Simulation summary

| compound | symmetry | system | functional | result |
|---|---|---|---|---|
| B2 IrAl | - | - | PBE | Poisson's ratio (Hill average) 0.319; longitudinal speed of sound in a polycrystal 5.145 km/s; transverse speed of sound in a polycrystal 2.650 km/s; elastic Debye temperature 369.4 K |
| PdAu4Cu3Sn4 | C2/m, no. 12 | at 3 gigapascals | r²SCAN | lattice constant a 5.741 Å; lattice constant b 12.97 Å; lattice constant c 5.755 Å; density 12.11 g/cm³; mean distance to the nearest neighbour 2.683 Å; shortest distance from Au to its first shell of neighbours 2.641 Å |
| rock-salt SiC | Fm-3m, no. 225 | - | rev-vdW-DF2 | density of states within about 0.2 eV of the Fermi level 0.151 states/eV per atom; mean Fermi velocity 4.903 10⁵ m/s; energy relative to the R3m structure -30.36 meV/atom |
| AlP | P6_3mc, no. 186 | at 10 gigapascals | PBE | volume 18.9 Å³ per atom |
| Re2SSe3 | P3m1, no. 156 | - | LDA | formation energy -0.23 eV per atom |
| CaSnHf2O6 | P4/mmm, no. 123 | - | SevenNet-l3i5 (machine-learned potential) | volume 14.0 Å³ per atom |
| MgZnSc4O8 | F-43m, no. 216 | +1.2% [001] uniaxial strain | r²SCAN | calculated band gap 4.17 eV |
| Bi2SeTe2 | - | sheet | PBE | ionization potential 5.46 eV |